K2Sn2CTe (P3m1) / PET-OMat-S (machine-learned potential) / formation energy per atom 0.24 eV per atom
RuWO5 (Amm2) / r2SCAN (remark: doubtful: it includes the strain energy of another functional's geometry) / formation energy per atom -1.70 eV per atom
Lu2TaAsO8 (Cm) / revPBE / formation energy per atom -2.57 eV per atom
HfZrTi2VN5 (Imm2) / PBE (remark: doubtful: it includes the strain energy of another functional's geometry) / formation energy per atom -1.77 eV per atom
Sb2S3 (C2/m), sheet, 1 layer / PET-OMat-S+D3(BJ) (machine-learned potential) / formation energy per atom -0.29 eV per atom
Na4GeO3 (Cc) / r2SCAN (remark: doubtful: it includes the strain energy of another functional's geometry) / formation energy per atom -1.62 eV per atom
HfSiC2 (Cm) / AM05 (remark: doubtful: it includes the strain energy of another functional's geometry) / formation energy per atom -0.06 eV per atom
Ti3CoPd2Ge3 (Amm2) / PBE / formation energy per atom -0.64 eV per atom
TiSi3O8 (P3m1) / optB88-vdW (remark: doubtful: it includes the strain energy of another functional's geometry) / formation energy per atom -2.86 eV per atom
ReSTe (P63mc), 2D slab, 1L nanosheet / PBE+rVV10L / formation energy per atom 0.02 eV per atom
K2TaNbO6 (Fm-3m) / SevenNet-l3i5 (machine-learned potential) / formation energy per atom -2.55 eV per atom
ordered Hf1.5Ti0.5CN (P4mm) / PET-OMAD-S (machine-learned potential) / formation energy per atom -1.48 eV per atom
ordered GaAl0.5In0.5O3 (R3) / LDA (remark: doubtful: it includes the strain energy of another functional's geometry) / formation energy per atom -2.38 eV per atom
SnPbSTe (R3m) / LDA (remark: doubtful: it includes the strain energy of another functional's geometry) / formation energy per atom -0.41 eV per atom
YLuSe2F2 (R-3m) / PBE / formation energy per atom -2.82 eV per atom
Co6Cu (R-3m) / SevenNet-l3i5 (machine-learned potential) / formation energy per atom 0.01 eV per atom
Sn4SSe7 (C2) / r2SCAN / formation energy per atom -0.39 eV per atom
NaBiCl4 (C2/m), 2D slab, 1L nanosheet / r2SCAN (remark: doubtful: it includes the strain energy of another functional's geometry) / formation energy per atom -1.43 eV per atom
ordered LiAl0.5Ga0.5I4 (I-42m) / rev-vdW-DF2 / formation energy per atom -0.88 eV per atom
B2 KCl (Pm-3m) / PBEsol / formation energy per atom -1.95 eV per atom; vs expt.: KCl (NaCl type, Fm-3m): formation enthalpy = -436 kJ/mol
CoSbS (P213) / LDA (remark: doubtful: it includes the strain energy of another functional's geometry) / formation energy per atom -0.55 eV per atom
TiPdPt2Si3Ge (Pm) / r2SCAN (remark: doubtful: it includes the strain energy of another functional's geometry) / formation energy per atom -0.53 eV per atom
LaOBiSe2, 2D slab / PBE / formation energy per atom -1.73 eV per atom
WTiMoS6 (P3m1) / r2SCAN+D3(BJ) / formation energy per atom -1.14 eV per atom